First-principles data

Compound  Symmetry  System  Method  Result
ZrPt2Se6  P-3m1  -2.4% biaxial strain in the (0001) plane  rev-vdW-DF2  strain perpendicular to the (0001) plane 2.881 %
Sc2CoRuO6  C2/m  -  GGA-PBE  net magnetic moment μ 0.3 μB per atom
Ti2CaBaO6  P4/mmm, No. 123  -1% [110] uniaxial strain  rigid-ion Morse (force field)  strain energy 0.993 meV atom⁻¹; σ (uniaxial, tension positive) -2.648 GPa
AlB2N3  R32  -  HSE06  calculated direct band gap 3.478 eV